First-principles data

Crystal, Case, Method, Remark, Quadrupole coupling C_Q of ¹⁷O [MHz]
amorphous oxide with a metal composition of In:Ga:Zn = 4:2:3, "O atom (bonded to 3 In and 1 Ga; 2.93 Å from the defect) at an O vacancy holding one H (charge +1; as H on metal; the missing O was bonded to 2 In and 1 Ga; nearest metals Ga at 1.6 Å, In at 2.1 Å, In at 2.9 Å, In at 3.1 Å and Ga at 3.2 Å)", HSE06 on r2SCAN geometries, such values missed their lab check; a learned potential made the glass, -2.94